When a (001)-oriented Zn₃NiPt surface in C2/c (4.3 Å film) is calculated with HSE12s+SOC (remark: doubtful: it includes the strain energy of another functional's geometry), the surface energy is 1.23 J/m2.

We ran r2SCAN+SOC on a (112̄0)-oriented WNbSi₂C₄ surface in P3m1 (7.8 Å film) (remark: doubtful: it includes the strain energy of another functional's geometry) and found that its surface energy is 1.94 J/m2.

When a (110)-oriented Ni₅Ti₃ surface in P4/mmm (6.5 Å film) is calculated with r2SCAN+rVV10, the surface energy is 2.25 J/m2.

We ran GGA-PBEsol on a (001)-oriented RhNb surface in P2₁/m (9.7 Å film) and found that its surface energy is 2.41 J/m2.